Simulation summary

r2SCAN+rVV10 predicts that melt-quenched amorphous In21.6Ga12Al6.4O60 (remark: a learned potential made the glass) has a density of 5.964 g/cm³, a Young's modulus of 116 GPa, a mean coordination of the cations of 5.16, a mean bond length of 2.039 Å and a formation energy of -2.06 eV/atom.
r²SCAN gives amorphous Co71P18Mo6B5 (remark: a learned potential made the glass) a density of 8.164 g/cm³, a mean coordination of 11.8, a mean bond length of 2.474 Å and a formation energy of -0.0752 eV/atom.
r2SCAN+rVV10 predicts that amorphous Si36Se50S14 (remark: a learned potential made the glass) has a density of 3.001 g/cm³, a Young's modulus of 15.9 GPa, a mean coordination of 2.72, a mean bond length of 2.264 Å and a formation energy of -0.423 eV/atom.
r2SCAN+rVV10 predicts that amorphous Al46Si42Ca12 oxynitride with 17% N (remark: a learned potential made the glass) has a density of 2.859 g/cm³, a Young's modulus of 125 GPa, a mean coordination of the cations of 4.40, a mean bond length of 1.857 Å and a formation energy of -2.78 eV/atom.
r2SCAN+rVV10 predicts that melt-quenched amorphous Si16.9Hf13.6La3.4O66.1 (remark: a learned potential made the glass) has a density of 5.402 g/cm³, a Young's modulus of 89.5 GPa, a mean coordination of the cations of 5.11, a mean bond length of 1.966 Å and a formation energy of -3.33 eV/atom.
r2SCAN+rVV10 predicts that melt-quenched amorphous Sn26.7Ge6.7O66.7 (remark: a learned potential made the glass) has a density of 6.227 g/cm³, a Young's modulus of 114 GPa, a mean coordination of the cations of 5.63, a mean bond length of 2.029 Å and a formation energy of -1.71 eV/atom.
r2SCAN+rVV10 gives melt-quenched amorphous arsenic-antimony-selenium (15 at.% As, 21 at.% Sb and 64 at.% Se) (remark: a learned potential made the glass) a density of 4.881 g/cm³, a Young's modulus of 17.6 GPa, a mean bond length of 2.548 Å and a formation energy of -0.103 eV/atom.
r²SCAN gives amorphous iron-germanium-phosphorus (67 at.% Fe, 10 at.% Ge and 23 at.% P) (remark: a learned potential made the glass) a density of 7.075 g/cm³, a mean coordination of 11.4, a mean bond length of 2.553 Å and a formation energy of -0.105 eV/atom.
r2SCAN+rVV10 gives melt-quenched amorphous Si31.5Zn2.7O65.8 (remark: a learned potential made the glass) a density of 2.348 g/cm³, a Young's modulus of 63.1 GPa, a mean coordination of the cations of 3.92, a mean bond length of 1.634 Å and a formation energy of -2.89 eV/atom.
r2SCAN+rVV10 gives amorphous Bi55Zr23Ta22 oxide (remark: a learned potential made the glass) a density of 7.849 g/cm³, a Young's modulus of 67.8 GPa, a mean coordination of the cations of 5.68, a mean bond length of 2.189 Å and a formation energy of -2.36 eV/atom.
r2SCAN+rVV10 predicts that amorphous Hf62Mg23Zr15 oxide (remark: a learned potential made the glass) has a density of 7.925 g/cm³, a Young's modulus of 147 GPa, a mean coordination of the cations of 6.16, a mean bond length of 2.096 Å and a formation energy of -3.59 eV/atom.
r2SCAN+rVV10 gives melt-quenched amorphous arsenic-selenium (42 at.% As and 58 at.% Se) (remark: a learned potential made the glass) a density of 4.447 g/cm³, a Young's modulus of 15.4 GPa, a mean coordination of 2.42, a mean bond length of 2.430 Å and a formation energy of -0.0396 eV/atom.
r2SCAN+rVV10 gives melt-quenched amorphous Si20.4B15.4Al5.8O30.4N28.1 (remark: a learned potential made the glass) a density of 2.529 g/cm³, a Young's modulus of 124 GPa, a mean coordination of the cations of 3.61, a mean bond length of 1.629 Å and a formation energy of -1.87 eV/atom.
r2SCAN+rVV10 predicts that melt-quenched amorphous germanium-antimony-tellurium-selenium (25 at.% Ge, 17 at.% Sb, 14 at.% Te and 44 at.% Se) (remark: a learned potential made the glass) has a density of 4.979 g/cm³, a Young's modulus of 20.7 GPa, a mean coordination of 2.69, a mean bond length of 2.562 Å and a formation energy of -0.123 eV/atom.
a learned potential predicts that melt-quenched amorphous germanium-antimony-selenium (17 at.% Ge, 18 at.% Sb and 65 at.% Se) has a density of 4.513 g/cm³, a number density of 31.75 atoms/nm³ and a mean coordination of 2.587.
r2SCAN+rVV10 predicts that melt-quenched amorphous In26.1Mg6W5.7O62.2 (remark: a learned potential made the glass) has a density of 6.647 g/cm³, a Young's modulus of 103 GPa, a mean coordination of the cations of 5.55, a mean bond length of 2.101 Å and a formation energy of -2.03 eV/atom.
r2SCAN+rVV10 predicts that melt-quenched amorphous Si24.9Mg10.4Al1.9O62.9 (remark: a learned potential made the glass) has a density of 2.563 g/cm³, a Young's modulus of 86.2 GPa, a mean coordination of the cations of 4.22, a mean bond length of 1.760 Å and a formation energy of -2.98 eV/atom.
r2SCAN+rVV10 gives melt-quenched amorphous arsenic-tellurium-selenium (49 at.% As, 40 at.% Te and 11 at.% Se) (remark: a learned potential made the glass) a density of 5.195 g/cm³, a Young's modulus of 21.3 GPa, a mean coordination of 2.53, a mean bond length of 2.590 Å and a formation energy of 0.0953 eV/atom.
r2SCAN+rVV10 gives amorphous Ge17Sb11Te72 (remark: a learned potential made the glass) a density of 5.552 g/cm³, a Young's modulus of 19.8 GPa, a mean coordination of 2.63, a mean bond length of 2.763 Å and a formation energy of 0.0520 eV/atom.
r2SCAN+rVV10 predicts that melt-quenched amorphous arsenic-selenium-sulfur (36 at.% As, 14 at.% Se and 50 at.% S) (remark: a learned potential made the glass) has a density of 3.324 g/cm³, a Young's modulus of 14.4 GPa, a mean coordination of 2.36, a mean bond length of 2.300 Å and a formation energy of -0.0476 eV/atom.
a learned potential predicts that melt-quenched amorphous Al19.9Si13.9La6O47.6N12.7 has a density of 3.503 g/cm³, a number density of 78.34 atoms/nm³ and a mean coordination of the cations of 4.631.
r2SCAN+rVV10 predicts that melt-quenched amorphous Hf17.2Ta8.9Al6.9O67 (remark: a learned potential made the glass) has a density of 7.985 g/cm³, a Young's modulus of 132 GPa, a mean coordination of the cations of 5.87, a mean bond length of 2.023 Å and a formation energy of -3.41 eV/atom.
r²SCAN predicts that amorphous copper-tungsten-aluminum (62 at.% Cu, 27 at.% W and 11 at.% Al) (remark: a learned potential made the glass) has a density of 11.45 g/cm³, a mean coordination of 12.3, a mean bond length of 2.653 Å and a formation energy of 0.200 eV/atom.
r2SCAN+rVV10 gives melt-quenched amorphous Zr17Ge10.8Ba8.3O63.9 (remark: a learned potential made the glass) a density of 5.054 g/cm³, a Young's modulus of 78.7 GPa, a mean coordination of the cations of 5.99, a mean bond length of 2.261 Å and a formation energy of -3.01 eV/atom.